Calculated properties

| formula | space group | method | average distance between Pt and its 9 nearest neighbours [angstrom] | average distance between Pd and its 9 nearest neighbours [angstrom] |
|---|---|---|---|---|
| monoclinic PtPd5Zr2Sc4 | C2/m | DFT (r2SCAN) | 2.949 | 2.866 |